Ga7P4As3 (Imm2, #44), Pb_Ga defect (next to 3 As and 1 P), sublattice concentration 1/14 by TM (remark: doubtful: it includes the strain energy of another functional's geometry) -> ΔE_sub 2.12 eV
wolframite-type scandium niobate, S_O defect (next to 1 Nb and 2 Sc), sublattice concentration 1/16 by MACE-MPA-0 (machine-learned potential) -> ΔE_sub 4.37 eV
intermetallic Mg2La3Au3Sn (Amm2, #38), Ga_Mg defect, sublattice concentration 1/8 by PET-MAD-S 1.6 (machine-learned potential) -> ΔE_sub -0.15 eV
Tb2NiAs2 (terbium nickel arsenide) (P63/mmc, #194), Ag_Ni defect, sublattice concentration 1/6 by GGA-PBEsol -> ΔE_sub 0.96 eV
kesterite Cu2ZnSnSe4 (I-4), Re substituting for Cu (site 1 of 2), 1 in 10 by PET-MAD-S 1.6 (machine-learned potential) -> ΔE_sub 3.41 eV
SrMgRh2Ge2 (strontium magnesium rhodium germanide) (P4mm, #99), Sn_Ge defect (site 1 of 2), sublattice concentration 1/8 by r2SCAN+SOC -> ΔE_sub 0.29 eV
LaYMn4Si4 (lanthanum yttrium manganese silicide) (P4/mmm, #123), vanadium at the Mn position, sublattice concentration 1/12 by r²SCAN (remark: doubtful: the cells may be in different spin or electronic states, so their differences needn't come from the stated change) -> ΔE_sub -0.73 eV
NaCl-type tin selenide, P_Se defect, sublattice concentration 1/16 by r2SCAN+rVV10 (remark: doubtful) -> ΔE_sub 1.02 eV
Cu7Sn (Fm-3m), Sb substituting for Sn, 1 in 4 by GGA-PBEsol (remark: doubtful) -> ΔE_sub 0.27 eV
yttrium scandate (YScO3) (Pnma, #62), La_Y defect, sublattice concentration 1/8 by SG4 -> ΔE_sub 0.27 eV
A15 Mo3Ge, Zr_Mo defect, sublattice concentration 1/24 by HSE -> ΔE_sub -0.51 eV
HfPdSi (Pnma), Zr substituting for Hf, 1 in 16 by r²SCAN -> ΔE_sub -0.20 eV
Ta2GaC MAX phase (P63/mmc, #194), Pd_Ta defect, sublattice concentration 1/16 by r2SCAN+SOC (remark: doubtful: it includes the strain energy of another functional's geometry) -> ΔE_sub 2.12 eV
In2GaAl3As6 (indium gallium aluminum arsenide) (P1, #1), Tl_Al defect (site 2 of 3), sublattice concentration 1/12 by PET-OMAD-S (machine-learned potential) -> ΔE_sub 1.27 eV
Ca5Ga3 (Fmmm), Ba substituting for Ca (4-fold site), 1 in 20 by PET-MAD-S 1.6 (machine-learned potential) -> ΔE_sub 0.29 eV
Na2AgP (sodium silver phosphide) (Cmcm, #63), K_Na defect, sublattice concentration 1/16 by HSE (remark: doubtful: it includes the strain energy of another functional's geometry) -> ΔE_sub 0.25 eV
intermetallic TiV (P4/nmm, #129), Hf_Ti defect, sublattice concentration 1/16 by HSE -> ΔE_sub 0.18 eV
intermetallic MoPt4Ni3 (C2/m, #12), Au_Ni defect (next to 4 Mo and 8 Pt), sublattice concentration 1/12 by HSE (remark: doubtful: it includes the strain energy of another functional's geometry) -> ΔE_sub 0.97 eV
Ba2TaRuO6 (barium tantalum ruthenium oxide) (Cmmm, #65), Cl_O defect (next to 2 Ru), sublattice concentration 1/18 by HSE -> ΔE_sub 1.57 eV
Ti3C2Si MAX phase, Pb_Si defect, sublattice concentration 1/8 by r²SCAN -> ΔE_sub 1.10 eV
cubic barium stannate, Co_Sn defect, sublattice concentration 1/8 by GGA-PBEsol -> ΔE_sub 3.96 eV
Ti3Ir2Si3 (Cmcm), Ag substituting for Ir, 1 in 12 by GGA-PBEsol -> ΔE_sub 2.08 eV
TaVCrC2 (tantalum vanadium chromium carbide) (R3m, #160), N_C defect (next to 3 Ta and 3 V), sublattice concentration 1/14 by MACE-MPA-0 (machine-learned potential) -> ΔE_sub -0.94 eV
Zr2S3Se (C2/m), Te substituting for Se, 1 in 6 by rVV10 -> ΔE_sub 0.82 eV
CdZn3S3Te (P3m1), In substituting for Cd (next to 1 S and 3 Te), 1 in 6 by PET-MAD-S 1.6 (machine-learned potential) -> ΔE_sub 0.51 eV
TaTi3C4 (tantalum titanium carbide) (Pm-3m, #221), Ge_C defect (next to 2 Ta and 4 Ti), sublattice concentration 1/16 by DFT-LDA (remark: doubtful: it includes the strain energy of another functional's geometry) -> ΔE_sub 4.05 eV
SrAg6As2 (strontium silver arsenide) (P4/mmm, #123), Zn_Ag defect (site 1 of 3), sublattice concentration 1/24 by HSE -> ΔE_sub -0.09 eV
Cd3Hg5Se8 (cadmium mercury selenide) (Pm, #6), Bi_Cd defect (site 1 of 3), sublattice concentration 1/6 by PET-MAD-S 1.6 (machine-learned potential) -> ΔE_sub 1.41 eV
alpha-arsenic triselenide, Pb_As defect (site 2 of 2), sublattice concentration 1/16 by HSE06+D3(BJ) (remark: doubtful: it includes the strain energy of another functional's geometry) -> ΔE_sub 0.39 eV
YSc7N8 (yttrium scandium nitride) (Pmmm, #47), Ti_Sc defect (site 3 of 4), sublattice concentration 1/14 by HSE -> ΔE_sub 0.65 eV
wolframite-type magnesium molybdate (P2/c, #13), Bi_Mo defect, sublattice concentration 1/4 by r2SCAN+D3(BJ)-ATM -> ΔE_sub 7.30 eV
La2Pd3AuP4 (C222), As substituting for P (site 2 of 3), 1 in 12 by r²SCAN -> ΔE_sub 0.22 eV